Computed values

According to rev-vdW-DF2//r2SCAN+rVV10, the reaction O-H* + MoCl5 → O-MoCl4* + HCl at a full inhibitor layer of (3-aminopropyl)triethoxysilane (bound by APTES + H* → SiC7H18NO2* + C2H6O; 1.4 per nm²), less one molecule per cell, on amorphous SiO₂ with 4.1 OH per 100 Å² of surface (cell footprint 1.45 nm²) (remark: not checked against measurements; an unconfirmed saddle; one patch of a glass that a learned potential made; the slab has a lower form) has a saddle-point energy relative to the isolated reactants of -0.23 eV, a surface reaction barrier starting from the adsorbed state of 1.03 eV and a shift of the transition-state energy by the inhibitor, inhibited less uninhibited surface, each at its best site of 0.08 eV.
According to PBE0-D3(BJ) on r2SCAN+rVV10 geometries, the reaction Si-OH + H2O → Si-OH + H2O of one molecule with one Si-OH bond in a-SiO₂ with OH:Si = 1:6 (Si₃₆O₇₅H₆ cell) (local geometry of one site picked for a low-energy final state: 1.62 Å bond from the attacked Si (4 O ligands) to the leaving O (bound to 1 H and 1 Si, 116° apart)) (remark: barely checked against measurements; the glass is a bond-switching model; probably about 0.2 eV too low, to judge by coupled cluster on molecules; leaves out any barrier to the bond's final parting) has a relative TS energy ΔETS (w.r.t. the gas-phase reactant and guest-free glass) of 0.97 eV and an activation energy Ea from the lowest-energy pre-reaction state at the bond of 0.94 eV.
At the rev-vdW-DF2//r2SCAN+rVV10 level, the reaction [C2H3O2]* + Ru(dmpd)2 → dmpd* + [C2H3O2]Ru(dmpd)* (Ru(dmpd)2 = bis(2,4-dimethylpentadienyl)ruthenium) at a full inhibitor layer of acetic acid (bound by AcOH → C2H3O2* + ½ H2; 7.6 per nm²), less one molecule per cell, on pristine Ru(0001) (cell footprint 1.57 nm²) (remark: not checked against measurements; from a constrained structure, not a true saddle) shows a saddle-point energy relative to the isolated reactants of 5.25 eV and a surface reaction barrier starting from the adsorbed state of 5.74 eV.
At the rev-vdW-DF2//r2SCAN+rVV10 level, the reaction [C2H5O]* + Mo(PhEt)2 → [C2H5O]Mo(PhEt)* + PhEt (Mo(PhEt)2 = bis(ethylbenzene)molybdenum) at a full inhibitor layer of ethanol (bound by EtOH → C2H5O* + ½ H2; 6.7 per nm²) on bare W(110) (1.48 nm² cell) (remark: not checked against measurements; from a constrained structure, not a true saddle; its electronic state is in doubt) shows a saddle-point energy relative to the isolated reactants of 5.36 eV and a surface reaction barrier starting from the adsorbed state of 5.99 eV.
At the optB88-vdW//r2SCAN+rVV10 level, the reaction Hf(NEtMe)4 → HfC12H32N4(H)* (in which the surface's O-H bond parts, with what it took from the surface in brackets; Hf(NEtMe)4 = tetrakis(ethylmethylamido)hafnium) at a full inhibitor layer of butanethiol (bound by BuSH + OH* → C4H9S* + H2O; 3.3 per nm²), less one molecule per cell, on amorphous HfO₂ with 6.7 OH per 100 Å² of surface (cell footprint 1.19 nm²) (remark: not checked against measurements; from a constrained structure, not a true saddle; one patch of a glass that a learned potential made) shows a saddle-point energy relative to the isolated reactants of -1.26 eV, a surface reaction barrier starting from the adsorbed state of 0.24 eV and a shift of the transition-state energy by the inhibitor, inhibited less uninhibited surface, each at its best site of 0.47 eV.
According to rev-vdW-DF2//r2SCAN+rVV10, the reaction RuO4 → RuO3* + O* at a full inhibitor layer of 1,2,4-triazole (bound by triazole → C2H2N3* + ½ H2; 5.6 per nm²), less one molecule per cell, on clean TiN(100) (cell footprint 1.78 nm²) (remark: not checked against measurements; from a constrained structure, not a true saddle) has a saddle-point energy relative to the isolated reactants of -3.73 eV, a surface reaction barrier starting from the adsorbed state of 0.58 eV and a shift of the transition-state energy by the inhibitor, inhibited less uninhibited surface, each at its best site of 1.88 eV.
According to HSE06-D3(BJ)//r2SCAN+rVV10, the reaction O-H* + Hf(NMe2)4 → O-Hf(NMe2)3* + HNMe2 (Hf(NMe2)4 = tetrakis(dimethylamido)hafnium) at a full inhibitor layer of butanethiol (bound by BuSH + OH* → C4H9S* + H2O; 3.0 per nm²), less one molecule per cell, on hydroxylated monoclinic ZrO₂(1̄11) with 4.5 bridging OH nm⁻² (cell footprint 1.33 nm²) (remark: not checked against measurements; an unconfirmed saddle) has a saddle-point energy relative to the isolated reactants of -0.93 eV, a surface reaction barrier starting from the adsorbed state of 0.70 eV and a shift of the transition-state energy by the inhibitor, inhibited less uninhibited surface, each at its best site of 1.78 eV.
According to rev-vdW-DF2//r2SCAN+rVV10, the reaction O-H* + Ru(tmm)(CO)3 → O-Ru(CO)3(tmm·H)* (Ru(tmm)(CO)3 = tricarbonyl(trimethylenemethane)ruthenium) at a full inhibitor layer of bis(dimethylamino)dimethylsilane (bound by SiMe2(NMe2)2 + H* → SiC4H12N* + C2H7N; 2.0 per nm²), less one molecule per cell, on amorphous TiO2 with 4.1 OH per nm² (1.46 nm² cell) (remark: not checked against measurements; one patch of a glass that a learned potential made) has a saddle-point energy relative to the isolated reactants of 0.48 eV, a surface reaction barrier starting from the adsorbed state of 1.09 eV, a shift of the transition-state energy by the inhibitor, inhibited less uninhibited surface, each at its best site of 0.13 eV and an adsorbed-product state energy with respect to the isolated reactants of -0.61 eV.